DFT-r2SCAN gives neutral hydrogen in an interstitial position (H$_{i}$) in NiAl$_{7}$ [C2/m, no. 12] (32-atom cell, from the pure elements) (remark: doubtful: it includes the strain energy of another functional's geometry) a ΔE$_{f}$ of 0.68 eV.

MACE-MPA-0 (machine-learned potential) gives a neutral Ta-on-Mo antisite in NbMo2TaS8 [P-6m2] (36-atom cell, from the pure elements) (remark: doubtful: it includes the strain energy of another functional's geometry) a ΔE$_{f}$ of -0.62 eV.

DFT-PBE gives neutral indium on the aluminum site (InAl) in InAlTe$_{2}$ [R-3m, no. 166] (28-atom cell, from the pure elements) a ΔE$_{f}$ of 0.19 eV.

PET-OMat-S+D3(BJ) (machine-learned potential) gives a neutral strontium-site vacancy (VSr) in LiSrTiH$_{6}$ [F-43m, no. 216] (36-atom cell, from the pure elements) a ΔE$_{f}$ of 1.82 eV.

DFT (LDA) gives neutral selenium on the sulfur site (SeS) in Cd$_{2}$SSe [R-3m, no. 166] (28-atom cell, from the pure elements) (remark: doubtful: it includes the strain energy of another functional's geometry) a ΔE$_{f}$ of 0.28 eV.

DFT-PBEsol predicts that a neutral nickel-site vacancy (VNi) (site 2 of 3) in Co$_{2}$PtNi$_{3}$Si$_{6}$ [Pm, no. 6] (24-atom cell, from the pure elements) (remark: doubtful: it includes the strain energy of another functional's geometry) has a ΔE$_{f}$ of 2.07 eV.

DFT-PBE predicts that the neutral nitrogen self-interstitial (N$_{i}$) in GaAlN$_{2}$ [R-3m, no. 166] (32-atom cell, from the pure elements) (remark: doubtful: it includes the strain energy of another functional's geometry) has a ΔE$_{f}$ of 4.52 eV.

PBE+D3(BJ) gives a neutral tellurium-site vacancy (VTe) in WMoSe$_{3}$Te [P3m1, no. 156] (24-atom cell, from the pure elements) a ΔE$_{f}$ of 2.31 eV.

r2SCAN+rVV10 predicts that a neutral tungsten-site vacancy (VW) in TaWTe$_{4}$ [P-6m2, no. 187] (24-atom cell, from the pure elements) (remark: doubtful: it includes the strain energy of another functional's geometry) has a ΔE$_{f}$ of 2.48 eV.

RPBE predicts that the neutral zirconium self-interstitial (Zr$_{i}$) in ZrTiCSe [R3m, no. 160] (28-atom cell, from the pure elements) (remark: doubtful: it includes the strain energy of another functional's geometry) has a ΔE$_{f}$ of 8.05 eV.

DFT-PBEsol predicts that a neutral oxygen-site vacancy (VO) (next to 1 Mg and 3 Zn) in MgZn$_{3}$O$_{4}$ [Amm2, no. 38] (32-atom cell, from the pure elements) has a ΔE$_{f}$ of 4.28 eV.

PBE+D3(BJ) predicts that a neutral nitrogen-site vacancy (VN) (next to 2 Ge and 1 Si) in Si$_{3}$Ge$_{3}$N$_{8}$ [R3, no. 146] (28-atom cell, from the pure elements) (remark: doubtful: it includes the strain energy of another functional's geometry) has a ΔE$_{f}$ of 3.28 eV.

PET-OMAD-S (machine-learned potential) predicts that neutral molybdenum on the sulfur site (MoS) (next to 3 Mo) in ZrMoS$_{4}$ [P-6m2, no. 187] (24-atom cell, from the pure elements) (remark: doubtful: it includes the strain energy of another functional's geometry) has a ΔE$_{f}$ of 3.90 eV.

DFT-r2SCAN predicts that a neutral lanthanum-site vacancy (VLa) (15-fold site) in La$_{5}$Sn$_{3}$ [P6$_{3}$/mcm, no. 193] (32-atom cell, La-rich) has a ΔE$_{f}$ of 2.47 eV.

DFT-PBEsol predicts that a neutral nitrogen-site vacancy (VN) (site 5 of 8) in GeSi$_{5}$N$_{8}$ [Pm, no. 6] (28-atom cell, from the pure elements) has a ΔE$_{f}$ of 5.61 eV.

DFT-r2SCAN predicts that a neutral aluminum-site vacancy (VAl) in zinc-blende AlP (54-atom cell, P-rich) (remark: doubtful: it includes the strain energy of another functional's geometry) has a ΔE$_{f}$ of 4.04 eV.